The (100) surface of beta-BiF₃ (9.8 Å film) was studied in HSE06, where its calculated smallest direct gap equals 5.999 eV. The (110) surface of BaAs₂Te₂Se₆ in P-1 (13.0 Å film) was studied in HSEsol, where its calculated smallest direct gap equals 1.611 eV. Within HSE06, the (11-20) surface of α-Ti₂O₃ (10.1 Å film) is found to have a calculated smallest direct gap of 0.861 eV. Within HSE06, a two-dimensional (2D) nanosheet of ordered MoS₁.₅Te₀.₅ in Pmc2₁ (1 layer) is found to have a calculated smallest direct gap of 1.931 eV.